Q: What does DFT (r2SCAN) give for trigonal BaSi2 [P-3m1] ((11-20) plane strained biaxially by +0.75%)?
A: The cell parameter a is 4.073 Å, the c lattice constant is 5.416 Å, the mass density is 4.154 g/cm3, the mean nearest-neighbour distance is 2.735 Å, the minimum distance from Ba to its nearest neighbors is 3.320 Å and the distance from Ba to its farthest first-shell neighbor is 3.336 Å.
In the lab, BaSi2 (high-pressure form, EuGe2 type, P-3m1) shows a = 4.047, c = 5.33 Å (X-ray diffraction) and a density of 4.26 g/cm³.